DFT results

amorphous SiO2 with 4.1 Si-CH3 per nm², band of the antisymmetric Si-C stretch of CH3 bonded to Si (mixed with the rock of CH3 bonded to Si; motion of the slab's own bonds; one mode per cell), computational cell 1.5 nm² in area; r2SCAN+rVV10 (remark: such values missed their lab check in r2SCAN+rVV10; one small patch, and a learned potential made the glass); harmonic wavenumber 815 cm-1
silicon, substitutional aluminum complexed with substitutional nitrogen, charge -1, Cs symmetry, local vibrational mode: the highest of 2; RPBE at r2SCAN's lattice; harmonic wavenumber (64-site cell, one k-point) 681 cm-1
NH2/NH-terminated amorphous Si3N4 (4.3 NH2/nm², 4.3 NH/nm²), band of the rock of CH3 bonded to N (the 4th highest in wavenumber of 4 such; 5 modes per cell) at the reacting site after the step N-H* + Hf(NMe2)4 → N-Hf(NMe2)3* + HNMe2, computational cell 1.2 nm² in area; DFT (PBEsol) (remark: such values missed their lab check in r2SCAN+rVV10; one small patch, and a learned potential made the glass; the product may have lower forms); harmonic wavenumber (intensity-weighted mean) 1042 cm-1
(0001)-oriented α-Al2O3 with a bare surface, band of the rock of CH3 bonded to Si (mixed with the antisymmetric Si-C stretch of CH3 bonded to Si; the 2nd highest in wavenumber of 4 such; one mode per cell) at the reacting site after the step SiMe3Cl → SiMe3* + Cl*, computational cell 1.4 nm² in area; r2SCAN+rVV10 (remark: such values missed their lab check in r2SCAN+rVV10; other bonds also changed, which the equation doesn't show; the product may have lower forms); harmonic wavenumber 797 cm-1
bare GaAs(110), band of the symmetric C-H stretch of CH3 bonded to Si (3 modes per cell) at the reacting site after the step SiMe3(NMe2) → SiMe3* + NMe2*, 1.4 nm² cell; DFT (PBEsol) (remark: the product may have lower forms); harmonic wavenumber (intensity-weighted mean) 2912 cm-1
H2S/zb-ZnS(110) (one molecule per top-layer Zn, 1/3 dissociated into SH and H), band of the rock of SH2 bonded to Zn (mixed with the wag of SH2 bonded to Zn; the higher in wavenumber of 2 such; one mode per cell) at the reacting site after the step S-H* + HfCl4 → S-HfCl3* + HCl, computational cell 1.2 nm² in area; DFT (PBEsol) (remark: the product may have lower forms); harmonic wavenumber 678 cm-1
Ru(0001) with 0.25 ML of O in hcp hollows, (2×2), band of the bend of CH bonded to two C and Pt (the 4th highest in wavenumber of 5 such; 3 modes per cell) at the reacting site after the step Pt(MeCp)Me3 → C9H15Pt* + H* (Pt(MeCp)Me3 dissociates at a C-H bond of the ring's methyl), computational cell 1.0 nm² in area; rev-vdW-DF2 (remark: such values missed their lab check in r2SCAN+rVV10; the product may have lower forms); harmonic wavenumber (intensity-weighted mean) 881 cm-1
clean (110) surface of molybdenum, band of the C-O stretch of O bonded to C and two Mo (the higher in wavenumber of 2 such; one mode per cell) at the reacting site after the step CoCp(CO)2 → Co(C5H5)(CO)* + CO*, computational cell 1.1 nm² in area; rev-vdW-DF2 (remark: such values missed their lab check in r2SCAN+rVV10; the product may have lower forms); harmonic wavenumber 1336 cm-1
amorphous InGaZnO4 with a surface OH density of 6.9 nm⁻², band of the O-H stretch of weakly hydrogen-bonded OH bonded to Ga and W (one mode per cell) at the reacting site after the step O-WF5* + H2O → O-WF4(OH)* + HF (earlier: WF6 binds at O-H and loses F as HF), computational cell 1.2 nm² in area; DFT (PBEsol) (remark: such values missed their lab check in r2SCAN+rVV10; one small patch, and a learned potential made the glass; the product may have lower forms); harmonic wavenumber 3530 cm-1
clean Si0.75Ge0.25(001)-2×1, band of the scissor of AsH2 bonded to Si (one mode per cell) at the reacting site after the step AsH3(g) → AsH2* + H* (at the two atoms of one dimer (bare Si and bare Si)), computational cell 2.4 nm² in area; DFT (PBEsol) (remark: the product may have lower forms); harmonic wavenumber 926 cm-1
HZO in Pc, lanthanum-for-zirconium substitution complexed with hydrogen at an interstitial site, polar orthorhombic phase, Hf and Zr in alternate (001) planes, charge -2, C1 symmetry, local vibrational mode: the 3rd highest of 3; RPBE at r2SCAN's lattice; harmonic wavenumber (96-site cell, one k-point) 1112 cm-1
hydroxylated monoclinic HfO2(-111), with 2.3 terminal OH and 2.3 bridging OH per nm², band of the antisymmetric Hf-O stretch of O bonded to four Hf (mixed with the Hf-O stretch of OH bonded to two Hf; one mode per cell) at the reacting site after the step O-HfCl3* + H2O → O-HfCl2(OH)* + HCl (earlier: HfCl4 binds at O-H and loses Cl as HCl), 1.3 nm² cell; r2SCAN+rVV10 (remark: such values missed their lab check in r2SCAN+rVV10; the product may have lower forms; less sure, as it couples to atoms that were held); harmonic wavenumber 517 cm-1; harmonic wavenumber with D in place of H 506 cm-1